DFT results

[r2SCAN+rVV10] strontium yttrium uranium phosphide Sr3Y2UP6 [C2/m, #12]: mean Sr on-site force constant = 87 N/m, mean Y on-site force constant = 124 N/m, mean U on-site force constant = 248 N/m, mean P on-site force constant = 109 N/m
[r2SCAN] cobalt tin sulfide Co3Sn2S2 [R-3m, #166]: mean Co on-site force constant = 173 N/m, mean Sn on-site force constant = 109 N/m, mean S on-site force constant = 213 N/m
[r2SCAN] strontium lanthanum oxide SrLa2O4 [Fd-3m, #227]: mean Sr on-site force constant = 102 N/m, mean La on-site force constant = 202 N/m, mean O on-site force constant = 104 N/m
[r2SCAN+rVV10] KLaSiS4 [P21, #4]: mean K on-site force constant = 25 N/m, mean La on-site force constant = 122 N/m, mean Si on-site force constant = 323 N/m, mean S on-site force constant = 136 N/m